[r2SCAN+rVV10] germanium selenide (space group I4/m): energy separation between the two highest valence bands = 0.01 eV
[r²SCAN] NdPS4 (space group I4_1/acd): energy separation between the two highest valence bands = 0.00 eV
[r2SCAN+rVV10] RbHS3 (space group P2_1): energy separation between the two highest valence bands = 0.00 eV
[r²SCAN] SrZnOTe (space group Cmc21): energy separation between the two highest valence bands = 0.20 eV